First-principles data

When chromium incorporated on the gallium sublattice in monoclinic Ga2O3 (charge +2, spin 1/2, on the Ga site with 4 O at a mean 1.84 Å, about Cs symmetry, nucleus: Ga with 6 O at 1.91 to 2.13 Å, 3.44 Å from the atom with the most spin, mean of 2 alike) is calculated with HSE06, the CQ(⁶⁹Ga) is 19.0 MHz, the asymmetry parameter η is 0.74, the ∫(ρ↑ − ρ↓) dV over the atom's Voronoi cell is 0.004 electrons, the PAW-sphere s spin population of the atom is 0.002 electrons, the PAW-sphere p spin population of the atom is 0.002 electrons and the d contribution to the site's PAW-sphere spin magnetisation is 0.001 electrons.
When a missing gallium atom in wurtzite GaN (charge -1, spin 1, about Cs symmetry, nucleus: Ga with 4 N at 1.86 to 1.99 Å, 3.32 Å from the atom with the most spin, mean of 2 alike) is calculated with PBEsol on HSE06 geometries, the CQ(⁶⁹Ga) is -25.3 MHz and the ∫(ρ↑ − ρ↓) dV over the atom's Voronoi cell is 0.000 electrons.
We ran DD-PBE0 on HSE06 geometries on the complex formed by tin incorporated on the gallium sublattice and interstitial fluorine in InGaZnO4 in P2/m, no. 10 (Ga and Zn ordered in rows, charge +1, spin 1/2, about Cs symmetry, nucleus: Ga with 5 O at 1.90 to 2.01 Å, 2.01 Å from the atom with the most spin) (remark: the sign means little, as η is near 1) and found that its CQ(⁶⁹Ga) is 9.54 MHz.
When B on Si's site next to Ga on Si's site in alpha-quartz SiO2 in P3221 (charge -1, spin 1/2, about C1 symmetry, nucleus: Ga with 4 O at 1.78 to 1.91 Å, part of the defect, 1.91 Å from the atom with the most spin) is calculated with DD-PBE0 on HSE06 geometries, the CQ(⁶⁹Ga) is 31.7 MHz and the ∫(ρ↑ − ρ↓) dV over the atom's Voronoi cell is -0.005 electrons.